Relaxed structures from a DFT study of an adlayer of CH3C on Ir(100)

They can include metastable forms and reference structures, such as a clean host or a free molecule. Learned potentials proposed many of the starting structures, and made any amorphous part.

A slab (C32H48Ir80), relaxed in rev-vdW-DF2 with the first 48 atoms held:
160
Lattice="10.9144 0 0 0 10.9144 0 0 0 25" pbc="T T F"
Ir 0 0 6
Ir 2.729 0 6
Ir 5.457 0 6
Ir 8.186 0 6
Ir 0 2.729 6
Ir 2.729 2.729 6
Ir 5.457 2.729 6
Ir 8.186 2.729 6
Ir 0 5.457 6
Ir 2.729 5.457 6
Ir 5.457 5.457 6
Ir 8.186 5.457 6
Ir 0 8.186 6
Ir 2.729 8.186 6
Ir 5.457 8.186 6
Ir 8.186 8.186 6
Ir 1.364 1.364 7.929
Ir 4.093 1.364 7.929
Ir 6.822 1.364 7.929
Ir 9.55 1.364 7.929
Ir 1.364 4.093 7.929
Ir 4.093 4.093 7.929
Ir 6.822 4.093 7.929
Ir 9.55 4.093 7.929
Ir 1.364 6.822 7.929
Ir 4.093 6.822 7.929
Ir 6.822 6.822 7.929
Ir 9.55 6.822 7.929
Ir 1.364 9.55 7.929
Ir 4.093 9.55 7.929
Ir 6.822 9.55 7.929
Ir 9.55 9.55 7.929
Ir 0 0 9.859
Ir 2.729 0 9.859
Ir 5.457 0 9.859
Ir 8.186 0 9.859
Ir 0 2.729 9.859
Ir 2.729 2.729 9.859
Ir 5.457 2.729 9.859
Ir 8.186 2.729 9.859
Ir 0 5.457 9.859
Ir 2.729 5.457 9.859
Ir 5.457 5.457 9.859
Ir 8.186 5.457 9.859
Ir 0 8.186 9.859
Ir 2.729 8.186 9.859
Ir 5.457 8.186 9.859
Ir 8.186 8.186 9.859
Ir 1.368 1.377 11.736
Ir 4.106 1.362 11.7
Ir 1.369 4.08 11.745
Ir 4.121 4.089 11.731
Ir 1.368 6.835 11.736
Ir 4.106 6.819 11.7
Ir 1.369 9.537 11.745
Ir 4.121 9.547 11.731
Ir 6.808 1.379 11.782
Ir 9.516 1.362 11.81
Ir 6.814 4.079 11.773
Ir 9.522 4.094 11.804
Ir 6.808 6.836 11.782
Ir 9.516 6.82 11.81
Ir 6.814 9.536 11.773
Ir 9.522 9.551 11.804
Ir 0.118 0 13.712
Ir 2.753 5.439 13.743
Ir 0.118 5.458 13.713
Ir 2.753 10.897 13.743
Ir 0.04 2.728 13.817
Ir 2.745 2.72 13.813
Ir 0.04 8.186 13.817
Ir 2.745 8.177 13.813
Ir 7.864 5.442 13.918
Ir 7.864 10.899 13.918
Ir 5.176 1.325 14.107
Ir 8.046 2.738 14.101
Ir 5.176 6.782 14.107
Ir 8.046 8.195 14.101
Ir 5.292 4.033 14.211
Ir 5.292 9.49 14.211
C 1.426 1.363 14.769
C 1.425 4.097 14.78
C 1.426 6.82 14.769
C 1.425 9.554 14.78
C 9.539 0 14.918
C 9.539 5.458 14.918
C 6.95 1.364 15.11
C 6.95 6.821 15.11
C 4.243 5.405 15.241
C 4.243 10.863 15.241
C 9.607 2.62 15.252
C 4.28 2.669 15.33
C 7.013 4.094 15.275
C 4.28 8.126 15.33
C 9.607 8.077 15.252
C 7.013 9.551 15.275
C 1.268 1.442 16.235
C 1.268 6.899 16.235
C 1.478 4.169 16.254
C 1.478 9.627 16.254
C 9.452 5.266 16.353
C 9.452 10.723 16.353
H 0.804 2.362 16.488
H 9.005 4.3 16.466
H 0.805 7.82 16.488
H 9.005 9.757 16.466
H 0.62 0.687 16.635
C 6.736 1.431 16.562
H 1.892 5.091 16.581
H 0.62 6.145 16.635
C 6.736 6.889 16.562
H 1.892 10.548 16.581
H 6.257 2.366 16.741
H 2.1 3.41 16.686
H 0.512 4.09 16.731
C 3.97 5.286 16.692
H 6.257 7.824 16.741
H 2.1 8.867 16.686
H 0.512 9.547 16.731
C 3.97 10.743 16.692
H 8.745 0.489 16.794
H 2.188 1.415 16.801
C 9.695 2.505 16.759
C 4.209 2.558 16.842
C 7.005 4.176 16.794
H 8.745 5.946 16.794
H 2.188 6.872 16.801
C 4.209 8.015 16.842
C 9.695 7.963 16.759
C 7.005 9.634 16.794
H 6.039 0.682 16.882
H 3.51 4.347 16.879
H 6.039 6.139 16.882
H 3.51 9.804 16.879
H 10.353 5.276 16.965
H 10.353 10.734 16.965
H 3.294 0.549 17.122
H 10.13 1.589 17.116
H 3.294 6.006 17.122
H 10.13 7.046 17.116
H 4.61 1.635 17.205
H 8.726 2.565 17.237
H 5.998 4.109 17.193
H 7.396 5.081 17.213
H 4.609 7.093 17.205
H 8.726 8.021 17.237
H 5.998 9.566 17.193
H 7.396 10.538 17.213
H 7.579 1.394 17.26
H 3.216 2.624 17.297
H 10.297 3.268 17.253
H 7.557 3.409 17.322
H 4.851 5.302 17.341
H 7.579 6.852 17.26
H 3.216 8.081 17.297
H 10.297 8.725 17.254
H 7.557 8.867 17.322
H 4.851 10.76 17.341
H 4.789 3.302 17.378
H 4.789 8.759 17.378
